Simulation summary

an extra Rh atom in amorphous Si4O5N2, charge +1, Fermi level at mid-gap, mean over cells' lowest sites
functional: r2SCAN+rVV10 on r2SCAN geometries
remark: not checked against measurements; a learned potential made the glass
insertion energy relative to bulk Rh: 2.80 eV
solution energy relative to a free rhodium atom: -2.98 eV

low-cristobalite SiO2(101) (single-silanol coverage: 4.9 nm⁻²), those unreacted O-H bonds that were held in place (3 per cell) around the step O-H* + SiPh(OMe)3 → O-SiPh(OMe)2* + MeOH, 1.6 nm² cell
functional: finite-field PBEsol
remark: not checked against measurements; another conformer than in r2SCAN+rVV10; the product may have lower forms; each bond is taken as a local mode
sum of the infrared intensities of their stretching vibrations after the step, for light polarized along the surface normal: 29 km/mol

near-interface Ga dangling bond (three N neighbours) with an extra O, Si3N4 on polar-face GaN, 0.6 Å into the GaN from interface 1, the Ga face, (0001), of GaN against Si3N4
functional: r2SCAN
remark: one site in one model; the site was built around H, so may be tight; a lower structure may be missing; the passivant also bonds to other atoms; the defect moves or rebonds away from this site; not checked against measurements
defect passivation energy with a reservoir of O2 molecules and a mid-gap Fermi level in GaN (negative for an exothermic reaction): -3.42 eV
passivation reaction energy (negative if exothermic) from H2O, releasing H2 (Fermi level at mid-gap of GaN): -0.94 eV

Ir(Me-amd)(CO)2 adsorbed on Ir(111) precovered with 11.2 Al per nm², 1.61 nm² cell, Me-amd: N,N'-dimethylacetamidinate
functional: rev-vdW-DF2
remark: this method missed its lab check on clean surfaces; the surface itself rearranges; an adsorbed state may be short-lived; the search may have missed a lower arrangement of the layer; it binds differently on the clean surface
adsorption energy difference from the bare surface (positive if weaker): -0.68 eV

amorphous multicomponent oxide with In, Ga and Zn cations in a mole ratio of 3:1:2, O atom (bonded to 2 In and 2 Zn; 2.72 Å from the defect) at an O vacancy with one H 3.6 Å away (charge -1; as H on metal; the missing O was bonded to 3 In and 1 Ga; the metals nearest to the vacant site are Zn at 1.5 Å, Ga at 1.6 Å, In at 2.5 Å, Zn at 2.8 Å and Zn at 3.5 Å)
functional: LAK on r2SCAN geometries
remark: such values missed their lab check; a learned potential made the glass; it may ionize in a larger cell; metals trap two of the electrons, and in HSE06 such forms are almost never as stable as charge +1
C_Q(¹⁷O): 1.31 MHz

ordered Mg0.25Zn0.75Se (space group P-43m, No. 215), P at an interstitial site (P_i), an ordered alloy
functional: r2SCAN
shortest P–Zn bond length, q = +1: 2.25 Å
shortest P–Se bond length, q = 0: 2.18 Å
shortest P–Zn bond length, q = -1: 2.27 Å

gaseous SbH2(NiPr2)⁻, doublet, anion of: (diisopropylamido)dihydridoantimony
functional: ωB97X-D3(BJ)
remark: the ion is at best metastable
ZPVE: 5.582 eV

chlorine incorporated in place of oxygen in an amorphous In-Zn-O network (In-to-Zn ratio of 5 to 1), Fermi level at the conduction band minimum, against ½Cl2 and ½O2
functional: HSE06 (relaxed in HSE06)
remark: a learned potential made the glass; not checked against measurements; some sites trap no further electrons
SD of E_form over sites (charge state +1): 0.34 eV

the product complex of the gas-phase ligand exchange WBr5 + SiH(CH3)3 → WHBr4 + SiBr(CH3)3, doublet
functional: ωB97X-D3(BJ)
Si-Br internuclear distance for the bond formed in going from reactants to products: 2.29 Å
Mayer bond order for the silicon–bromine bond established in the course of the reaction: 0.90

the aqueous cleavage of the Si-O bond of SiH(GeH3)2-OH (a cluster model of SiGe) by HF2⁻, 3 further explicit waters, etchant at 1 mol/L, associative path
functional: LC-ωPBE-D3(BJ)/SMD//B3LYP-D4
remark: this method missed its lab check
reactant-complex free energy at 25 °C, referenced to the free reactants: 20.7 kJ/mol
Gibbs free energy of the first transition state (Si-F bond formation) relative to the separated reactants at 25 °C: 62.3 kJ/mol
free energy of the adduct intermediate relative to the isolated reactants at 25 °C: 38.5 kJ/mol
free energy at 25 °C of the transition state TS2 for Si–O cleavage with 2-fold H transfer relative to the reactants at infinite separation: 48.4 kJ/mol
Gibbs free energy of the product complex relative to the separated reactants at 25 °C: 6.4 kJ/mol

rearranged form of amorphous Si3N4 with NH2 and NH, one impact of a neutral 25 eV He atom, incident along the normal, on a line that passes 1.12 Å from N 4.2 Å below the top and 0.41 Å from Si 5.2 Å below the top, slab at 0 K, depths below the host's highest atom, negative above it
functional: r2SCAN molecular dynamics
remark: the pseudopotentials make the closest collision's repulsion too low; one trajectory, not a mean; a learned potential made the glass
change in potential energy ΔU at t = 54.3 fs: 6.07 eV
change in potential energy ΔU at t = 95 fs: 4.93 eV

gaseous AlMe2(OH), name: hydroxodimethylaluminium
functional: G0W0@ωB97X-D3(BJ)//ωB97X-D3(BJ)
remark: not checked against measurements
binding energy of occupied level 8, counted from the highest, with levels of like energy grouped: 22.0 eV
binding energy of occupied level 9, counted from the highest, with levels of like energy grouped: 30.3 eV